According to PBEsol ΔSCF on r2SCAN+rVV10 geometries, a surface O atom (bonded to H and Si, and to Ti of the adsorbate; 3.3 Å below the adsorbate-free surface's top heavy atom) beside intact adsorbed TiF4 on α-cristobalite SiO2(101) with 2.4 OSiMe3 and 2.4 OH per nm² (coverage 0.61 per nm²) (remark: its lab check passed, but had no case like this; one of several forms of this termination) has an EB(O 1s) (adsorbate-free surface E_vac = 0, calibrated to one experimental line) of 538.74 eV and a binding energy offset of the oxygen 1s photoemission peak from the substrate's own peak of 1.51 eV.

According to PBEsol ΔSCF on r2SCAN+rVV10 geometries, a surface O atom (bonded to H, and to Si of the adsorbate; accepting an H bond from O, donating an H bond to O; 0.8 Å below the adsorbate-free surface's top heavy atom) beside reacted SiH2 (turned into H3OSi (with OH from the slab, on O)) on a-HfO₂ functionalized with OH at 6.7 groups/nm² (areal coverage of 0.84 per square nanometer) (remark: its lab check passed, but had no case like this; one small patch, and a learned potential made the glass; other products may be lower) has an EB(O 1s) (adsorbate-free surface E_vac = 0, calibrated to one experimental line) of 536.29 eV and a binding energy offset of the oxygen 1s photoemission peak from the substrate's own peak of 1.78 eV.